crystal	case	method	average distance between the defect P atom and 4 neighboring Zn atoms [angstrom]
zinc(II) oxide	oxygen-site phosphorus (P_O), q = -1, C3v	RPBE at r2SCAN's lattice	2.210